Simulation summary

α-cristobalite SiO2(101) with 4.9 single silanols per nm², band of the symmetric Si-C stretch of CH3 bonded to Si (mixed with the symmetric Si-O stretch of O bonded to two Si; one mode per cell) at the reacting site before the step O-SiMe3* + GaMe3 → O-GaMe2* + SiMe4 (earlier: SiMe3(NMe2) binds at O-H and loses NMe2 as HNMe2), 1.6 nm² cell by rev-vdW-DF2 → d_avg of the bonds involved in the stretching mode 1.871 angstrom